Calculated properties

AlSb (#205) was studied in MACE-MPA-0 (machine-learned potential), where its shear modulus (Hill average) equals 22.75 GPa, its Young's modulus (Hill average) equals 59.16 GPa, its elastic constant C11 equals 79.77 GPa, its elastic constant C12 equals 34.14 GPa, its elastic constant C44 equals 22.71 GPa and its Poisson's ratio (Hill average) equals 0.300. As measured, AlSb (F-43m) has a shear modulus of 33 GPa (polycrystal, 298 K). As measured, AlSb (zincblende, F-43m) has a Young's modulus of 79.4 GPa (isotropic polycrystal average) and a Poisson's ratio of 0.33. Within PBEsol, BaAl2HfO6 (#44) is found to have a lattice constant a of 5.468 Å, a lattice constant b of 7.505 Å, a lattice constant c of 5.309 Å, a density of 7.101 g/cm³ and a mean distance to the nearest neighbour of 1.989 Å. Mn2CoPdNi4 (Pmmm) was studied in PBEsol, where its density equals 9.368 g/cm³, its mean distance to the nearest neighbour equals 2.471 Å, its lattice constant a equals 3.555 Å, its lattice constant b equals 3.597 Å, its lattice constant c equals 7.070 Å and its mean distance from the Co site to its 12 nearest neighbours equals 2.482 Å. WPtP2F2 (#156) (at 1.5 GPa) was studied in rev-vdW-DF2 (remark: doubtful), where its density of states within about 0.2 eV of the Fermi level equals 0.327 states/eV per atom.